r2SCAN+SOC predicts that Pd1 Ta1 in P4/nmm, tetragonal has a density of states within about 0.4 eV of the Fermi level of 0.564 states/eV per atom.

HSE06 predicts that a neutral In vacancy (next to 2 As and 2 P) in In5P2As2Sb in Cm (30-atom cell) has a calculated widest gap near the Fermi level of 0.532 eV and a calculated gap between filled and empty levels of 0.000 eV.

AK13 gives Mg substituting for In (Mg_In) in IGZO in R3m, rhombohedral (1 in 4) a calculated widest gap near the Fermi level of 2.880 eV and a calculated gap between filled and empty levels of 0.000 eV. In experiments on undoped InGaZnO4 (R-3m), the band gap is 3.5 eV (single crystal).

N12 gives the (001) surface plane of C1 N2 Ti3 in Cmcm, orthorhombic (8.5 Å film) a density of states within about 0.2 eV of the Fermi level of 0.337 states/eV per atom.

HSE06 predicts that Cu substituting for Ag (Cu_Ag) (site 2 of 2) in Ag1 Cd1 K1 Se2 in P1̄, triclinic (1 in 6) has a calculated widest gap near the Fermi level of 2.504 eV and a calculated gap between filled and empty levels of 2.504 eV.

r2SCAN gives Pb substituting for Bi (Pb_Bi) in Bi1 Ti2 in I4/mmm, tetragonal (1 in 10) a lattice constant a of 4.137 Å, a lattice constant c of 14.31 Å, a mean distance from the doped site to its 9 nearest neighbours of 2.923 Å and a change in volume per atom of -0.265 %.

r2SCAN+D3(BJ)-ATM predicts that a neutral O vacancy (4-fold site) in La2Zr2O5Te2 in I4/mmm (33-atom cell, from the pure elements) has a formation energy of 6.71 eV.

LDA gives the (100) surface plane of Ga1 Rh2 V1 in I4/mmm, tetragonal (7.8 Å film) a net magnetic moment of 0.20 μB per atom.

HISS predicts that double perovskite LiLa₂NbO₆ (remark: doubtful) has a hole mass (harmonic mean over directions) of 2.199 m_e.

r2SCAN gives Mg substituting for Al (Mg_Al) in ordered In₀.₅Al₀.₅As in P3m1, trigonal (1 in 9) a calculated widest gap near the Fermi level of 1.078 eV and a calculated gap between filled and empty levels of 0.000 eV.

PBEsol+DMFT gives TaPt2Ni in Pmmn a largest lasting moment of a d shell in the paramagnet of 0.113 μB, a largest instantaneous moment of a d shell of 1.019 μB and a mass enhancement of the quasiparticles of 1.245.

r2SCAN gives the (100) surface plane of Co1 Sb2 Y1 in P4/nmm, tetragonal (8.5 Å film) a mean distance to the nearest neighbour of 2.675 Å, a distance between the film's outermost nuclei of 7.180 Å and a shortest distance between two atoms of 2.463 Å.

DD-PBE0 gives a neutral Bi vacancy (V_Bi) in Bi2 La1 Li2 Na1 in C2/m, monoclinic (24-atom cell) (remark: doubtful) a net spin moment of the cell of 0.250 μB and a largest spin moment on one atom of 0.021 μB.

PBEsol predicts that Bi substituting for Pd (Bi_Pd) in Pd3 V1 in Pm3̄m, cubic (1 in 24) (remark: doubtful) has a substitution energy of 1.16 eV.

MACE-MPA-0 (machine-learned potential) gives a neutral O vacancy in Sr7Bi3O2 in I4/mmm (24-atom cell, from the pure elements) a formation energy of 6.60 eV.

PBEsol predicts that a neutral Ga vacancy (V_Ga) (site 5 of 6) in As3 Ga6 N2 P1 in P1, triclinic (24-atom cell, from the pure elements) has a formation energy of 2.51 eV.